compound & system & functional & remark & internuclear separation of the bonded O–O pair [angstrom] & highest harmonic vibrational frequency of the defect atoms (host fixed) [1/cm] & ⟨q$_{Bader}$⟩ of those O atoms [e] \\
\hline
(O$_{2}$)_i in low-density a-InGaZnO$_{4}$ (ρ = 5.53 g cm⁻³) & charge -2, as a peroxide ion, with O bonded to In at 2.19 Å, In at 2.21 Å, and O bonded to Zn at 1.99 Å, Zn at 2.15 Å & r²SCAN & a learned potential made the glass & 1.482 & 875 & -0.71 \\
interstitial O$_{2}$ in a-InGaZnO with In:Ga:Zn = 2:1:2 & charge -1, as a superoxide ion, with O bonded to Zn at 2.23 Å, and O bonded to Zn at 2.08 Å, Zn at 2.17 Å & r²SCAN & a learned potential made the glass & 1.327 & 1147 & -0.43 \\
interstitial O$_{2}$ in a-InGaZnO with In:Ga:Zn = 3:2:1 & charge -1, as a superoxide ion, with O bonded to Ga at 2.12 Å, In at 2.45 Å, and O bonded to In at 2.33 Å & r²SCAN & a learned potential made the glass & 1.321 & 1186 & -0.41 \\